Computed values

DFT (r2SCAN) predicts that rhombohedral ordered Hf0.5Zr1.5C [R-3m, #166] has a formation enthalpy of -0.75 eV per atom. r2SCAN+rVV10 gives orthorhombic perovskite praseodymium indate a formation enthalpy of -2.81 eV per atom. DFT (r2SCAN) gives monoclinic Cr5Se8 [C2/m, #12] a formation enthalpy of -0.80 eV per atom. DFT (r2SCAN) predicts that tetragonal CaMg2Au4 [I4/mmm, #139] has a formation enthalpy of -0.67 eV per atom. DFT (r2SCAN) gives hexagonal SrIrSnH2 [P6_3/mmc, #194] a formation enthalpy of -0.58 eV per atom. DFT (r2SCAN) predicts that tetragonal Sr4SbAsO [I4mm, #107] has a formation enthalpy of -1.84 eV per atom. r2SCAN+U gives spinel zinc iron oxide a formation enthalpy of -1.71 eV per atom. As measured, it has a formation enthalpy of -1171.6 kJ/mol (298 K). DFT (r2SCAN) gives trigonal Y3Sb2Te [P-3m1, #164] a formation enthalpy of -1.49 eV per atom. DFT (r2SCAN) gives UTi3Tc4 [Pmmm] a formation enthalpy of -0.47 eV per atom. DFT (r2SCAN) predicts that triclinic SrP8 [P-1, #2] has a formation enthalpy of -0.36 eV per atom. DFT (r2SCAN) predicts that ilmenite-type zinc metasilicate [R-3, #148] has a formation enthalpy of -2.38 eV per atom. Measurements on ZnSiO3 (phase not stated) find a formation enthalpy of -1262 kJ/mol. hybrid DFT (HSE06) predicts that cubic calcium pyrotantalate [Fd-3m, #227] has a formation enthalpy of -3.14 eV per atom. hybrid DFT (HSE06) predicts that monoclinic CuGeSiP3 [Cm, #8] has a formation enthalpy of -0.19 eV per atom. DFT (r2SCAN) gives Nb2Te2Se [P21/m] a formation enthalpy of -0.70 eV per atom. DFT (r2SCAN) gives orthorhombic La3ZnGe3 [Imm2, #44] a formation enthalpy of -0.85 eV per atom. r2SCAN+rVV10 gives ScSCl [Pmmn] a formation enthalpy of -2.35 eV per atom. DFT (r2SCAN) gives tetragonal hafnium germanate [I4_1/amd, #141] a formation enthalpy of -2.81 eV per atom. r2SCAN0 predicts that ScNb2O6 [P42/mnm] has a formation enthalpy of -3.19 eV per atom. HSE06+D3 predicts that trigonal Bi4GeS7 [P-3m1, #164] has a formation enthalpy of -0.35 eV per atom. hybrid DFT (HSE06) predicts that CdZnSi2P4 [I-4] has a formation enthalpy of -0.32 eV per atom. DFT (r2SCAN) predicts that triclinic InMoO3 [P-1, #2] has a formation enthalpy of -1.66 eV per atom. hybrid DFT (HSE06) predicts that InAlN2 [Pna21] has a formation enthalpy of -0.70 eV per atom. hybrid DFT (HSE06) gives alpha-zinc pyrovanadate [C2/c, #15] a formation enthalpy of -2.14 eV per atom. r2SCAN+rVV10 gives half-Heusler NdPdBi a formation enthalpy of -1.07 eV per atom. DFT (r2SCAN) predicts that orthorhombic BiTi8O7 [Cmmm, #65] has a formation enthalpy of -2.46 eV per atom. DFT (r2SCAN) gives orthorhombic calcium scandium oxide [Pnma, #62] a formation enthalpy of -3.69 eV per atom. DFT (r2SCAN) predicts that RbInTe2 [I4/mcm] has a formation enthalpy of -0.91 eV per atom. hybrid DFT (HSE06) gives CdGaSbTe [R3m] a formation enthalpy of -0.38 eV per atom. r2SCAN+rVV10 gives tetragonal CuHg2AlS4 [I-4, #82] a formation enthalpy of -0.59 eV per atom. DFT (r2SCAN) gives CaSeO4 [I41/a] a formation enthalpy of -1.81 eV per atom. Experimentally, CaSeO4 (phase not stated) has a formation enthalpy of -1.9171 eV/atom (298 K). r2SCAN+rVV10 predicts that rhombohedral Ag2Cl3 [R-3c, #167] has a formation enthalpy of -0.62 eV per atom. DFT-PBEsol predicts that MgZr8 [I4/mmm] has a formation enthalpy of 0.03 eV per atom.